We ran r2SCAN+D3(BJ) on P substituting for S in ZrSSe (space group P63mc) (1 in 8) (remark: doubtful) and found that its N(E) within ~0.4 eV of EF is 0.243 states/eV per atom.

When RuCo₂NiSi₈ (space group No. 123) is calculated with DFT (PBEsol), the N(E) within ~0.4 eV of EF is 0.364 states/eV per atom.

When the point defect Hf(Mg) in C15 MgZn₂ (substituted fraction x = 1/8) is calculated with revPBE, the N(E) within ~0.4 eV of EF is 0.337 states/eV per atom.

We ran DFT (PBE) on TiRuO₄ (space group No. 113) and found that its N(E) within ~0.4 eV of EF is 0.528 states/eV per atom, its modulus of rigidity (Hill average) is 92.72 GPa, its E_VRH is 245.5 GPa, its elastic stiffness constant C11 is 295.2 GPa, its elastic stiffness constant C12 is 218.6 GPa and its elastic stiffness constant C13 is 188.2 GPa.

We ran DFT (PBE) on the point defect P(N) in TaN (space group No. 194) (substituted fraction x = 1/18) and found that its N(E) within ~0.4 eV of EF is 0.185 states/eV per atom.

We ran DFT-LDA on a neutral Nb vacancy in GaNb4Se8 (space group F-43m) (26-atom cell) and found that its N(E) within ~0.4 eV of EF is 0.539 states/eV per atom.

We ran DFT (PBE) on the point defect Ba(Sr) in SrCa₅ (space group No. 12) (substituted fraction x = 1/6) and found that its N(E) within ~0.4 eV of EF is 1.232 states/eV per atom.

We ran r2SCAN+D3(BJ)-ATM on ordered Mg₀.₅Cd₀.₅Se₀.₂₅Te₀.₇₅ (space group No. 47) and found that its N(E) within ~0.4 eV of EF is 0.117 states/eV per atom.

We ran rev-vdW-DF2 on a neutral Nb vacancy in NbWSe3Te (space group P3m1) (24-atom cell) and found that its N(E) within ~0.4 eV of EF is 0.362 states/eV per atom.

We ran SCAN on a neutral Cu vacancy in MgCu2 (space group Fd-3m) (24-atom cell) and found that its N(E) within ~0.4 eV of EF is 0.365 states/eV per atom.

We ran DFT (PBEsol) on HfTa₂Mo₂WC₆ (space group No. 6) and found that its N(E) within ~0.4 eV of EF is 0.390 states/eV per atom and its alloy formation enthalpy from the Pm parent compounds HfTa₂Mo₃C₆ and HfTa₂W₃C₆ is -2.516 meV/atom.

When the neutral point defect V(Al) (next to 11 Al and 1 Ni) in NiAl₇ (space group No. 2) (32 atoms per supercell) is calculated with r2SCAN meta-GGA, the N(E) within ~0.4 eV of EF is 0.411 states/eV per atom.